Q: What does r2SCAN+SOC give for Ga2AlP2Sb in Imm2 (remark: doubtful: it includes the strain energy of another functional's geometry)?
A: The formation energy is -0.42 eV/atom.

Q: What does PET-OMat-S (machine-learned potential) give for a sheet of HfTiSSe3 in C2/m (1 layer) (remark: doubtful: it includes the strain energy of another functional's geometry)?
A: The formation energy is -1.26 eV/atom.

Q: What does DFT (PBEsol) give for bismuth niobate in I4_1/a?
A: The formation energy is -2.21 eV/atom.

Q: What does vdW-DF-cx give for Be2GeSiP4 in I-4 (remark: doubtful: it includes the strain energy of another functional's geometry)?
A: The formation energy is -0.35 eV/atom.

Task: estimate the PET-OMAD-S (machine-learned potential) result for ordered Si0.5Ge0.3Sn0.2 in Cm.
Answer: formation energy 0.07 eV/atom

Q: What does r2SCAN meta-GGA give for Ag2RaS4Sn in I222?
A: The formation energy is -0.93 eV/atom.

Task: estimate the HSE06 hybrid DFT result for Cu2Ni2PdSc in Imm2 (remark: doubtful: it includes the strain energy of another functional's geometry).
Answer: formation energy -0.36 eV/atom

Task: estimate the HSE06 hybrid DFT result for Co2Ge4Ni2TiZr3 in Pm.
Answer: formation energy -0.67 eV/atom

Q: What does HSE06 hybrid DFT give for CoCu3Ni6Ru5 in P31m (remark: doubtful)?
A: The formation energy is 0.06 eV/atom.

Q: What does r2SCAN+rVV10 give for C4HfSiTi2 in P3m1 (remark: doubtful: it includes the strain energy of another functional's geometry)?
A: The formation energy is -0.32 eV/atom.

Task: estimate the optB88-vdW result for Co6Ge2Si in P-62m (remark: doubtful: it includes the strain energy of another functional's geometry).
Answer: formation energy -0.14 eV/atom

Task: estimate the PET-OMat-S (machine-learned potential) result for In5PAs2Sb2 in Imm2.
Answer: formation energy -0.17 eV/atom

Q: What does r2SCAN meta-GGA give for CdCuMg2Si2TiZn2 in Amm2?
A: The formation energy is -0.15 eV/atom.

Q: What does r2SCAN meta-GGA give for C2Ge5Si8Sn in Fmm2?
A: The formation energy is 0.30 eV/atom.

Q: What does PET-OMat-S (machine-learned potential) give for AlIn3Mg8Ru4 in Imm2?
A: The formation energy is -0.07 eV/atom.

Task: estimate the HSE06 hybrid DFT result for Y6Rh5Pd in Cmmm (remark: doubtful: it includes the strain energy of another functional's geometry).
Answer: formation energy -1.03 eV/atom

Task: estimate the DFT (PBEsol) result for ClCuIn2Se3 in Cm.
Answer: formation energy -0.54 eV/atom

Task: estimate the PET-OMat-S (machine-learned potential) result for ordered PuSb0.75P0.25 in Pm-3m.
Answer: formation energy -0.74 eV/atom

Q: What does SevenNet-l3i5 (machine-learned potential) give for O6SnTa2 in C2/m?
A: The formation energy is -2.47 eV/atom.

Task: estimate the PET-OMat-S (machine-learned potential) result for Pb4SnSeTe4 in I4mm.
Answer: formation energy -0.41 eV/atom

Task: estimate the PET-OMAD-S (machine-learned potential) result for Cu6BiAsTe8 in Amm2.
Answer: formation energy 0.01 eV/atom

Q: What does HSE06 hybrid DFT give for Ge2MoNb2 in P4/mbm?
A: The formation energy is -0.38 eV/atom.

Q: What does rev-vdW-DF2 give for O8SiW3 in C222 (remark: doubtful: it includes the strain energy of another functional's geometry)?
A: The formation energy is -2.06 eV/atom.

Q: What does PET-MAD-S 1.6 (machine-learned potential) give for Mo4Ta5 in I4/mmm?
A: The formation energy is -0.16 eV/atom.